Simulation summary

Calculations on SiF3CH3* ⟶ SiF2CH3* + F* on the Si-terminated ZrSi2(021) surface (c < a < b) with rev-vdW-DF2 (remark: DFT didn't follow the whole path) yield a Si-F bond length in the transition state (breaking bond) of 1.76 angstrom, an absolute value of the transition-state imaginary frequency, frozen slab of 80 1/cm, a net adsorbate charge at the transition state from Bader analysis of -0.37 e and a ZPE difference between transition state and initial state of -0.03 eV.